Simulation summary

Compound, Space group, Method, Magnetic moment [μ_B/atom]
α-chromium oxide hydroxide, "R3m, rhombohedral", r2SCAN meta-GGA, 0.00
HfGa4, "Cmcm, orthorhombic", DFT (PBE), 0.00
Mg5Ga2, Ibam, r2SCAN meta-GGA, 0.00
ThZnAsN, "P4/nmm, tetragonal", r²SCAN+D4, 0.00